First-principles data

| formula | symmetry | case | theory | formation enthalpy [eV] |
|---|---|---|---|---|
| ScTaReZn | #216 | neutral scandium-on-rhenium antisite defect, 32-atom cell, chemical potentials of the pure elements | PBEsol | 1.81 |
| copper chromium disulfide | #160 | neutral interstitial hydrogen atom, 28-atom cell, chemical potentials of the pure elements | PBEsol | 0.74 |
| ordered AlSe0.25S0.75 | #156 | neutral missing aluminum atom (site 3 of 4), 32-atom cell, chemical potentials of the pure elements | PBE+D3(BJ) | 2.97 |
| icosahedral boron arsenide (B6As) | - | neutral missing arsenic atom, 28-atom supercell, As-rich conditions | PET-OMat-S+D3(BJ) (machine-learned potential) | 5.57 |